PBEsol predicts that ordered Hf₀.₅Zr₀.₅ in R3̄m has a formation energy of 0.06 eV per atom. PBEsol predicts that a 2D form of Ga₆S₂SeTe₃ (remark: doubtful: it includes the strain energy of another functional's geometry) has a formation energy of -0.39 eV per atom.